Calculated properties

compound; space group; system; method; remark; result
5-fold site of α-AlF3(01-12); -; top Al atom (originally bonded to 5 F) carrying 3 NMe2 (the surface has 3 F fewer), lateral cell area of 1.92 nm²; r²SCAN+rVV10; a state may be metastable; "Bader charge of the Al atom 2.53 e; total Bader charge of the ligands -2.35 e; outward displacement of the Al atom 2.40 Å; length of the Al atom's shortest bond to the surface 1.78 Å; number of the Al atom's remaining bonds to the surface 1"
fluorinated α-Al2O3 (0001) surface with an F coverage of 15.3 nm⁻²; -; top Al atom (originally bonded to 3 O and 3 F) carrying 1 CH3COO (the surface has 1 F fewer), lateral cell area of 1.37 nm²; r²SCAN+rVV10; -; "Bader charge of the Al atom 2.61 e; total Bader charge of the ligands -0.84 e; outward displacement of the Al atom 0.05 Å; length of the Al atom's shortest bond to the surface 1.76 Å; number of the Al atom's remaining bonds to the surface 5"
non-crystalline AlOF; -; top Al atom (originally bonded to 4 F and 2 O) carrying 1 Br (the surface has 1 F fewer), on a reconstructed surface, cell area 1.39 nm²; r²SCAN+rVV10; one site of one small amorphous model; "Bader charge of the Al atom 2.59 e; outward displacement of the Al atom 0.01 Å; length of the Al atom's shortest bond to the surface 1.82 Å; number of the Al atom's remaining bonds to the surface 5"
β-silicon nitride; P63/m; point defect Al_i; DFT (r2SCAN); may be far off, from a poor partition; "Bader charge of the Al atom (defect charge +3) 2.43 e; Bader charge of the Al atom (defect charge +2) 1.69 e; Bader charge of the Al atom (defect charge +1) 2.51 e; Bader charge of the Al atom (defect charge -3) 2.51 e; Bader charge of the Al atom (defect charge -4) 2.51 e; Bader charge of the Al atom (defect charge -5) 2.50 e"
Al in place of Ti in the a-HfO2 stack between TiN(001) electrodes, with an added 5.2 O/nm²; -; interface 1, 0.9 Å from the electrode's outermost plane, site bonded to 5 N and 1 O, 8.6×10¹³ /cm²; hybrid DFT (HSE06); "one site in one model; the defect moves or rebonds away from this site; includes another atom's leaving its site"; Bader charge of the Al atom 2.53 e
clean InP(001) with the (2×4) mixed-dimer reconstruction; -; neutral Al atom on In's site, 2.77 nm² slab cell; r²SCAN+rVV10; -; "Bader charge of the Al atom (in the top atomic layer) 1.41 e; Bader charge of the Al atom (in the second atomic layer (a fourfold site next to one cation)) 2.00 e; Bader charge of the Al atom (in the second atomic layer (a fourfold site next to two cations)) 1.58 e; Bader charge of the Al atom (in the second atomic layer (a threefold site next to one cation)) 1.53 e; Bader charge of the Al atom (in the fourth atomic layer) 2.19 e; Bader charge of the Al atom (in the sixth atomic layer) 2.19 e"
ferroelectric LiNbO3; R3c; Al on Nb's site; DFT (r2SCAN); this charge state isn't settled; "Bader charge of the Al atom (defect charge +4) 2.60 e; Bader charge of the Al atom (defect charge +3) 2.59 e; Bader charge of the Al atom (defect charge +1) 2.60 e; Bader charge of the Al atom (defect charge -2) 2.60 e"
Al on Ta's site in a stack of amorphous HfO2 between TaN(001) electrodes with 4.8 more O per nm²; -; in the electrode's outer plane at interface 1, at a site bonded to 5 N + 1 O, 8.0×10¹³ per cm²; hybrid DFT (HSE06); one site in one model; Bader charge of the Al atom 2.52 e
Al on Mo's site in a stack of monoclinic HfO2(010) between Mo(110) electrodes with 5.6 more O per nm²; -; outermost electrode layer at interface 1, site coordinated by 9 Mo + 2 O, 9.4×10¹³ cm⁻²; LAK; one site in one model; Bader charge of the Al atom 1.60 e
Si2CN4; Aea2; Al on C's site; DFT (r2SCAN); -; "Bader charge of the Al atom (defect charge +3) 2.53 e; Bader charge of the Al atom (defect charge +1) 2.47 e; Bader charge of the Al atom (defect charge 0) 2.45 e; Bader charge of the Al atom (defect charge -1) 2.35 e"
hexagonal molybdenum disilicide; -; point defect Al_i; DFT (r2SCAN); "the guest may have taken a host atom's site; may be far off, from a poor partition"; "Bader charge of the Al atom (defect charge +3) 2.03 e; Bader charge of the Al atom (defect charge +2) 2.02 e; Bader charge of the Al atom (defect charge +1) 2.03 e"